DFT results

CoSi2 (Fm-3m), dissolved Ag, rich limits set by the pure elements or spontaneous vacancies, ignoring other compounds | optB86b-vdW on r2SCAN geometries (remark: the same calculation in r2SCAN missed its lab check; this route is in doubt) | Co-rich equilibrium activation enthalpy of diffusion via V_Co, with its most stable site as the zero of energy 5.27 eV | equilibrium activation energy Q for diffusion via Si vacancies in the Co-rich limit, measured from its lowest-energy site 2.23 eV | equilibrium activation energy Q for diffusion via Co vacancies in the Si-rich limit, measured from its lowest-energy site 2.82 eV | Si-rich equilibrium activation enthalpy of diffusion via V_Si, with its most stable site as the zero of energy 3.81 eV